Within optB86b-vdW, VAu2 in Cmcm, #63 is found to have a μ_spin(V) of 1.86 μ_B.